Simulation summary

| compound | space group | system | functional | result | expt. |
|---|---|---|---|---|---|
| wurtzite InN | P6₃mc, hexagonal | - | PBE+D3(BJ) | minimum optical phonon frequency ω_min at the Γ point (imaginary modes negative) 77.91 1/cm | - |
| MoWO₅ | I4mm, tetragonal | - | MACE-MPA-0 (machine-learned potential) | minimum optical phonon frequency ω_min at the Γ point (imaginary modes negative) -108.3 1/cm | - |
| Ba₃Ti₂SnO₉ | Cmmm, orthorhombic | - | PBE | minimum optical phonon frequency ω_min at the Γ point (imaginary modes negative) -275.6 1/cm | - |
| MoSTe | R3m, rhombohedral | (0001)-plane biaxial strain: -0.8% | optB88-vdW | minimum optical phonon frequency ω_min at the Γ point (imaginary modes negative) 157.0 1/cm | - |
| TaWRu | Amm2, orthorhombic | - | MACE-MPA-0 (machine-learned potential) | minimum optical phonon frequency ω_min at the Γ point (imaginary modes negative) 57.57 1/cm | - |
| Ge₃Si | P4̄m2, tetragonal | uniaxially strained by +0.75% along [100] | Tersoff (force field) | minimum optical phonon frequency ω_min at the Γ point (imaginary modes negative) 167.9 1/cm | - |
| Cs₂SnI₆ | Fm3̄m, cubic | (110)-plane biaxial strain: -0.5% | PBE+D3 | minimum optical phonon frequency ω_min at the Γ point (imaginary modes negative) 18.79 1/cm | - |
| anatase-type SnO₂ | I4₁/amd, tetragonal | - | PBEsol | minimum optical phonon frequency ω_min at the Γ point (imaginary modes negative) 144.7 1/cm; average electronic part of the relative permittivity 4.189; n_∞ (orientational average) 2.047 | SnO2 (P42/mnm): refractive index 1.997 (at 589 nm); SnO2 (rutile, P42/mnm): electronic permittivity 3.9 |